DFT results

compound & symmetry & functional & result \\
\hline
cerium magnesium indium chloride (CeMgInCl$_6$) & P$\bar{3}$1c & r2SCAN+U & electron density-of-states effective mass 34 m_e; effective density of states in the conduction band at 300 K 5e+21 per cm³; gap to the next-higher conduction band in the same spin channel 0.00 eV; exchange splitting between the conduction band minima of the two spin channels 0.83 eV; effective hole mass for density of states calculations 23 m_e; effective DOS N$_v$ (T = 300 K) 2.8e+21 per cm³ \\
C8H16CdCl4N6 & P-1 & r2SCAN+rVV10 & electron density-of-states effective mass 11 m_e; effective density of states in the conduction band at 300 K 9.8e+20 per cm³; energy distance from the lowest conduction band to the next 0.22 eV; hole effective mass 21 m_e; effective hole mass for density of states calculations 16 m_e; effective DOS N$_v$ (T = 300 K) 1.6e+21 per cm³ \\
Tm$_3$CuSiS$_7$ & P6$_3$ & r²SCAN & electron density-of-states effective mass 1.2 m_e; effective density of states in the conduction band at 300 K 3.5e+19 per cm³; energy distance from the lowest conduction band to the next 0.49 eV; hole effective mass 1.3 m_e; effective hole mass for density of states calculations 2.1 m_e; effective DOS N$_v$ (T = 300 K) 7.8e+19 per cm³ \\
BaGdSi4N7 & P63mc & r²SCAN & electron density-of-states effective mass 0.34 m_e; effective density of states in the conduction band at 300 K 5.1e+18 per cm³; gap to the next-higher conduction band in the same spin channel 0.23 eV; exchange splitting between the conduction band minima of the two spin channels 0.05 eV; hole effective mass 1.9 m_e; effective hole mass for density of states calculations 3.2 m_e \\
Ca$_2$P$_2$S$_6$ & P2$_1$/c & r²SCAN & electron density-of-states effective mass 2.4 m_e; effective density of states in the conduction band at 300 K 9.1e+19 per cm³; energy distance from the lowest conduction band to the next 0.00 eV; hole effective mass 2.4 m_e; effective hole mass for density of states calculations 6.1 m_e; effective DOS N$_v$ (T = 300 K) 3.7e+20 per cm³ \\
Ni$_2$IBr$_3$ & P$\bar{3}$m1 & r2SCAN+U+rVV10 & electron density-of-states effective mass 9.3 m_e; effective density of states in the conduction band at 300 K 7.1e+20 per cm³; gap to the next-higher conduction band in the same spin channel 0.02 eV; hole effective mass 1.6 m_e; effective hole mass for density of states calculations 3.6 m_e; effective DOS N$_v$ (T = 300 K) 1.7e+20 per cm³ \\
Cu3TaTeSe3 & R3m & r²SCAN & electron density-of-states effective mass 2.6 m_e; effective density of states in the conduction band at 300 K 1.1e+20 per cm³; energy distance from the lowest conduction band to the next 0.44 eV; hole effective mass 0.71 m_e; effective hole mass for density of states calculations 1.1 m_e; effective DOS N$_v$ (T = 300 K) 2.7e+19 per cm³ \\
CuMg3O4 & Cmmm & r²SCAN & electron density-of-states effective mass 1.8 m_e; effective density of states in the conduction band at 300 K 5.9e+19 per cm³; gap to the next-higher conduction band in the same spin channel 2.72 eV; hole effective mass 1.8 m_e; effective hole mass for density of states calculations 3.8 m_e; effective DOS N$_v$ (T = 300 K) 1.8e+20 per cm³ \\
RbLu(SO$_4$)$_2$ & P2/c & r²SCAN & electron density-of-states effective mass 0.51 m_e; effective density of states in the conduction band at 300 K 9.1e+18 per cm³; energy distance from the lowest conduction band to the next 0.22 eV; hole effective mass 16 m_e; effective hole mass for density of states calculations 14 m_e; effective DOS N$_v$ (T = 300 K) 1.3e+21 per cm³ \\
C$_7$H$_8$S & P2$_1$/c & r2SCAN+rVV10 & electron density-of-states effective mass 4.3 m_e; effective density of states in the conduction band at 300 K 2.2e+20 per cm³; energy distance from the lowest conduction band to the next 0.00 eV; hole effective mass 3.8 m_e; effective hole mass for density of states calculations 5.5 m_e; effective DOS N$_v$ (T = 300 K) 3.2e+20 per cm³ \\
KNa$_2$BS$_3$ & Pmmn & r2SCAN+rVV10 & electron density-of-states effective mass 2.8 m_e; effective density of states in the conduction band at 300 K 1.2e+20 per cm³; energy distance from the lowest conduction band to the next 0.00 eV; hole effective mass 1.2 m_e; effective hole mass for density of states calculations 1.5 m_e; effective DOS N$_v$ (T = 300 K) 4.8e+19 per cm³ \\
cobalt ruthenium oxide (CoRuO$_4$) & P2$_1$/c & r2SCAN+U & electron density-of-states effective mass 8.7 m_e; effective density of states in the conduction band at 300 K 6.5e+20 per cm³; gap to the next-higher conduction band in the same spin channel 0.13 eV; hole effective mass 2.8 m_e; effective hole mass for density of states calculations 6.7 m_e; effective DOS N$_v$ (T = 300 K) 4.3e+20 per cm³ \\